Computed values

HfAgZnIn (space group P4mm)
functional: GGA-PBEsol
elastic Debye temperature: 254.8 K

NaGaSnO<sub>4</sub> (space group I-4)
functional: GGA-PBEsol
elastic Debye temperature: 277.2 K

ordered Hf<sub>0.5</sub>Ti<sub>0.5</sub>NbC<sub>2</sub> (space group P2/m)
functional: GGA-PBEsol
elastic Debye temperature: 723.0 K

K<sub>2</sub>Cd<sub>2</sub>OSe<sub>2</sub> (space group C2/m)
functional: MACE-MPA-0 (machine-learned potential)
elastic Debye temperature: 183.9 K

ZrGe<sub>2</sub>O<sub>6</sub> (space group P-31m)
functional: r²SCAN
elastic Debye temperature: 702.7 K

HfZrZnIn (space group P4mm)
functional: GGA-PBEsol
elastic Debye temperature: 279.9 K

ordered Mg<sub>0.5</sub>Zn<sub>0.5</sub>La (space group P4/mmm)
functional: GGA-PBEsol
elastic Debye temperature: 217.2 K

MgRuIrGa (space group F-43m)
functional: GGA-PBEsol
elastic Debye temperature: 378.1 K